According to optB86b-vdW, SrPt3Ga2 (P6/mmm, No. 191) has an average DOS within approximately ±0.2 eV of the Fermi level of 0.260 states/eV per atom.

At the PBEsol level, Pd2AuAgSn (P3m1, No. 156) (using the Pd2AuInSn cell parameters) shows a product of resistivity and electron mean free path along the c direction of 14.10 10⁻¹⁶ Ω m².

According to rVV10, arsenic(II) sulfide (C2/m, No. 12) has an a-axis lattice constant of 12.92 Å, a b-axis length of 3.453 Å, a unit-cell parameter c of 4.393 Å, a ρ of 3.653 g cm⁻³, a nearest-neighbor distance averaged over all atoms of 2.338 Å and a mean separation ⟨d⟩ between sulfur and its 2 closest neighbors of 2.338 Å. When AsS (pararealgar, P21/c) is measured, the density is 3.5 g/cm³ (from X-ray cell).

At the LDA level, Y2SSe2 (Immm, No. 71) shows an average electron effective mass of 0.37 m0.

At the PBEsol level, ZrScPd4Zn6 (I4mm) shows a heat of formation of -0.46 eV/atom.

According to r2SCAN, YScN2 (R3m, No. 160) has a m_h* (harmonic average over directions) of 0.430 m0.

According to MACE-MPA-0 (machine-learned potential), beta1-Cu3Al has an average volume per atom of 12.5 Å³/atom.

At the PBEsol+D3(BJ) level, MgBe5S2Te4 (P3m1, No. 156) shows an average volume per atom of 20.2 Å³/atom.